First-principles data

Task: estimate the r2SCAN+U shifted to the HSE06 gap result for RbBa2Cr2F11 (I4/mmm).
Answer: optical absorption edge at 1 μm⁻¹ (direct transitions only) 6.88 eV, calculated energy difference ΔE (absorption onset minus band gap) 0.99 eV, optical absorption edge at 10 μm⁻¹ (direct transitions only) 6.91 eV, linear absorption coefficient (direct transitions, 589 nm) 0.00 per μm and maximum theoretical PV efficiency for a 0.5-micrometer-thick absorber (direct absorption only) 0.0 %

Task: estimate the r2SCAN+rVV10 shifted to the HSE06 gap result for Tl2Ge3Br8 (C2/m).
Answer: optical absorption edge at 1 μm⁻¹ (direct transitions only) 3.10 eV, calculated energy difference ΔE (absorption onset minus band gap) 0.21 eV, optical absorption edge at 10 μm⁻¹ (direct transitions only) 3.55 eV, linear absorption coefficient (direct transitions, 589 nm) 0.00 per μm and maximum theoretical PV efficiency for a 0.5-micrometer-thick absorber (direct absorption only) 3.5 %

Task: estimate the r2SCAN+U shifted to the HSE06 gap result for FeBPO4(OH)2 (P3_221).
Answer: optical absorption edge at 1 μm⁻¹ (direct transitions only) 4.23 eV, calculated energy difference ΔE (absorption onset minus band gap) 0.25 eV, optical absorption edge at 10 μm⁻¹ (direct transitions only) 7.26 eV, linear absorption coefficient (direct transitions, 589 nm) 0.00 per μm and maximum theoretical PV efficiency for a 0.5-micrometer-thick absorber (direct absorption only) 0.0 %

Q: What does r2SCAN shifted to the HSE06 gap give for CaOBr2 (Cm)?
A: The optical absorption edge at 1 μm⁻¹ (direct transitions only) is 4.01 eV, the calculated energy difference ΔE (absorption onset minus band gap) is 0.55 eV, the optical absorption edge at 10 μm⁻¹ (direct transitions only) is 4.50 eV, the linear absorption coefficient (direct transitions, 589 nm) is 0.00 per μm and the maximum theoretical PV efficiency for a 0.5-micrometer-thick absorber (direct absorption only) is 0.0 %.

Q: What does r2SCAN+rVV10 shifted to the HSE06 gap give for BaPa2S6 (P-31m)?
A: The optical absorption edge at 1 μm⁻¹ (direct transitions only) is 2.97 eV, the calculated energy difference ΔE (absorption onset minus band gap) is 0.07 eV, the optical absorption edge at 10 μm⁻¹ (direct transitions only) is 3.17 eV, the linear absorption coefficient (direct transitions, 589 nm) is 0.00 per μm and the maximum theoretical PV efficiency for a 0.5-micrometer-thick absorber (direct absorption only) is 4.9 %.

Q: What does r2SCAN+rVV10 shifted to the HSE06 gap give for C11H18F3NO3 (P2_1/m)?
A: The optical absorption edge at 1 μm⁻¹ (direct transitions only) is 6.05 eV, the calculated energy difference ΔE (absorption onset minus band gap) is 0.51 eV, the optical absorption edge at 10 μm⁻¹ (direct transitions only) is 6.10 eV, the linear absorption coefficient (direct transitions, 589 nm) is 0.00 per μm and the maximum theoretical PV efficiency for a 0.5-micrometer-thick absorber (direct absorption only) is 0.0 %.

Q: What does r2SCAN shifted to the HSE06 gap give for PbZrO3 (Pnma)?
A: The optical absorption edge at 1 μm⁻¹ (direct transitions only) is 3.78 eV, the calculated energy difference ΔE (absorption onset minus band gap) is 0.09 eV, the optical absorption edge at 10 μm⁻¹ (direct transitions only) is 4.48 eV, the linear absorption coefficient (direct transitions, 589 nm) is 0.00 per μm and the maximum theoretical PV efficiency for a 0.5-micrometer-thick absorber (direct absorption only) is 0.3 %.

Task: estimate the r2SCAN+rVV10 shifted to the HSE06 gap result for Li2CdI4 (I-4).
Answer: optical absorption edge at 1 μm⁻¹ (direct transitions only) 3.99 eV, calculated energy difference ΔE (absorption onset minus band gap) 0.03 eV, optical absorption edge at 10 μm⁻¹ (direct transitions only) 4.51 eV, linear absorption coefficient (direct transitions, 589 nm) 0.00 per μm and maximum theoretical PV efficiency for a 0.5-micrometer-thick absorber (direct absorption only) 0.0 %